DFT results

crystal	space group	method	remark	piezoelectric charge coefficient d15 [pC/N]	piezoelectric charge coefficient d24 [pC/N]	piezoelectric charge coefficient d31 [pC/N]	piezoelectric charge coefficient d32 [pC/N]	piezoelectric charge coefficient d33 [pC/N]
CsNa3P4O12·4H2O	Imm2	DFT (r2SCAN)	signs depend on the cell's orientation	-9.4	-6.8	-2.0	1.4	-5.1